Computed values

According to HSE06 hybrid DFT, the fluorine–hafnium complex (F_O–Hf_Zr) in baddeleyite (ZrO2) (charge 0, spin 1/2, on the O site with 3 Zr at a mean 2.09 Å, about C1 symmetry, nucleus: Zr with 6 O at 2.12 to 2.26 Å and 1 F at 2.23 Å, with the most spin) (remark: hardly checked against measurements for such a metal; much of the isotropic part may be the PAW potential's error; the isotropic part is numerically unsure by about 3 MHz; the orbital term is left out, and may be large; the isotropic part lacks core polarization) has a smallest-magnitude principal value of the ⁹¹Zr hyperfine tensor of 54.5 MHz, an A(⁹¹Zr) principal value (middle in magnitude) of 84.4 MHz and a ⁹¹Zr hyperfine interaction tensor eigenvalue of greatest magnitude of 102 MHz.